At the transition-state theory on optB88-vdW//r²SCAN+rVV10 level, the reaction RuCp2 → Ru(C5H5)* + C5H5* (RuCp2 = bis(cyclopentadienyl)ruthenium) on bare iridium(111) (at a gas pressure of 10 Pa, in a 1.02 nm² simulation cell) (remark: r2SCAN+rVV10 missed its lab check on sticking probabilities; crowded by its periodic images; from a constrained structure, not a true saddle; the adsorbed molecule has a nearly broken bond; with estimated vibrations) shows a log10 of the surface reaction rate constant relative to the adsorbed state, k in s⁻¹, T = 250 °C of -0.6.

At the transition-state theory on optB88-vdW//r²SCAN+rVV10 level, the reaction O-[C2H6ClSi]* + HfCl4 → O-HfCl3* + [C2H6ClSi]Cl at a full inhibitor layer of dichlorodimethylsilane (bound by SiMe2Cl2 + H* → SiC2H6Cl* + HCl; 3.3 per nm²) on OH-terminated amorphous HfO2 (6.7 OH nm⁻²) (at a gas pressure of 10 Pa, in a 1.19 nm² simulation cell) (remark: not checked against measurements; from a constrained structure, not a true saddle; one patch of a glass that a learned potential made; with estimated vibrations) shows a log10 of the surface reaction rate constant relative to the adsorbed state, k in s⁻¹, T = 250 °C of -9.8.

According to transition-state theory on optB88-vdW//r²SCAN+rVV10, the reaction HfCp(NMe2)3 → Hf(NMe2)3* + C5H5* (HfCp(NMe2)3 = (cyclopentadienyl)tris(dimethylamido)hafnium) on (2×2)-O/Ru(0001) with 1/4 ML of O at hcp sites (at a gas pressure of 10 Pa, in a 1.01 nm² simulation cell) (remark: r2SCAN+rVV10 missed its lab check on sticking probabilities; crowded by its periodic images; from a constrained structure, not a true saddle; the adsorbed molecule has a nearly broken bond; with estimated vibrations) has a log10 of the surface reaction rate constant relative to the adsorbed state, k in s⁻¹, T = 250 °C of 6.7.

At the transition-state theory on rev-vdW-DF2//r²SCAN+rVV10 level, the reaction O-H* + MoCl5 → O-MoCl4* + HCl at a full inhibitor layer of phenylphosphonic acid (bound by PhPO3H2 + OH* → PC6H6O3* + H2O; 3.6 per nm²) on amorphous Al2O3 with 7.2 OH per nm² (1.11 nm² cell, gas at 10 Pa) (remark: not checked against measurements; a higher saddle may lie on the way; one patch of a glass that a learned potential made; the slab has a lower form; with estimated vibrations) shows a log10 of the surface reaction rate constant relative to the adsorbed state, k in s⁻¹, T = 400 °C of -18.2.

At the transition-state theory on optB88-vdW//r²SCAN+rVV10 level, the reaction [C4H9S]* + Ru(EtCp)2 → EtCp* + [C4H9S]Ru(EtCp) (Ru(EtCp)2 = bis(ethylcyclopentadienyl)ruthenium) at a full inhibitor layer of butanethiol (bound by BuSH → C4H9S* + ½ H2; 6.1 per nm²), less one molecule per cell, on bare tungsten(110) (at a gas pressure of 10 Pa, in a 1.48 nm² simulation cell) (remark: not checked against measurements; from a constrained structure, not a true saddle; the reference layer relaxed to a lower form; with estimated vibrations) shows a log10 of the surface reaction rate constant relative to the adsorbed state, k in s⁻¹, T = 250 °C of -44.9.

At the transition-state theory on HSE06-D3(BJ)//r²SCAN+rVV10 level, the reaction O-H* + Mo(C6H6)2 → O-Mo(C6H6)(C6H6·H)* on OH-terminated a-MoO3 (4.1 OH/nm²) as a model for molybdenum native oxide (at a gas pressure of 10 Pa, in a 1.46 nm² simulation cell) (remark: r2SCAN+rVV10 missed its lab check on sticking probabilities; a higher saddle may lie on the way; a lower path may exist; a structure isn't fully relaxed; an unconfirmed saddle; an upper limit; one patch of a glass that a learned potential made; with estimated vibrations) shows a log10 of the surface reaction rate constant relative to the adsorbed state, k in s⁻¹, T = 250 °C of 2.1.

At the transition-state theory on HSE06-D3(BJ)//r²SCAN+rVV10 level, the reaction Ru(C6H6)(chd·H)* + H2 → RuH(C6H6)* + chd·H2 on amorphous WO3 with 4.1 OH per nm² (a model of tungsten's native oxide), carrying the product of O-H* + Ru(C6H6)(chd) → O-Ru(C6H6)(chd·H)* (at a gas pressure of 10 Pa, in a 1.46 nm² simulation cell) (remark: not checked against measurements; a lower path may exist; one patch of a glass that a learned potential made; with estimated vibrations) shows a log10 of the surface reaction rate constant relative to the adsorbed state, k in s⁻¹, T = 250 °C of 6.9.

According to transition-state theory on optB88-vdW//r²SCAN+rVV10, the reaction Ru(chd)(CO)3 → Ru(chd)(CO)2* + CO* (Ru(chd)(CO)3 = tricarbonyl(1,3-cyclohexadiene)ruthenium) on bare cobalt(0001) (at a gas pressure of 10 Pa, in a 0.84 nm² simulation cell) (remark: r2SCAN+rVV10 missed its lab check on sticking probabilities; a lower path may exist; a structure isn't fully relaxed) has a log10 of the surface reaction rate constant relative to the adsorbed state, k in s⁻¹, T = 250 °C of 12.4.